gaseous Cu(acac)(NMe3) (acac: acetylacetonato) was studied in PBE0-D3(BJ), where its shortest Cu-O bond length (center to ligand) equals 1.859 angstrom, its maximum centre–ligand Cu–O bond distance equals 2.149 angstrom, its Cu-L bond length (L bound through N) equals 1.953 angstrom, its IAO partial charge of the central Cu atom equals 0.64 e and its Bader charge of the central Cu atom equals 0.64 e. The (H_i–O_i) defect complex in ordered Hf0.5Zr0.5O2 (Pc) (polar orthorhombic phase, Hf and Zr in alternate (001) planes, charge -3, C1 symmetry, atom: the defect's H, with 2 Zr, 1 Hf and 5 O as neighbours) was studied in r²SCAN, where its Einstein frequency along the stiffest axis (all other atoms fixed) equals 1632 cm⁻¹, its Einstein wavenumber along the intermediate principal axis (all other atoms fixed) equals 1219 cm⁻¹ and its Einstein-oscillator wavenumber ν̃_E for one atom vibrating along its axis of smallest force constant in an otherwise rigid lattice equals 963 cm⁻¹. Within r²SCAN-D4//ωB97X-D3(BJ), gaseous FeF (name: iron monofluoride) (remark: not checked against measurements; a ground state's spin is unsure) is found to have an ionization energy without geometry relaxation of 8.44 eV, an AIE of 8.31 eV, an E(neutral) − E(anion) with both at the neutral equilibrium geometry of 1.38 eV and an adiabatic electron affinity (AEA) of 1.39 eV. Within rev-vdW-DF2, cyclo[BBB]* on Ru(0001) (remark: some starts fell apart, so it may be short-lived) is found to have a shortest B–Ru bond length between adsorbate and surface of 2.07 angstrom and a longest B–B bond in the adsorbed species of 1.74 angstrom.